monoclinic ZrSi2O6 (#15)
functional: HSE06
calculated Eg: 6.87 eV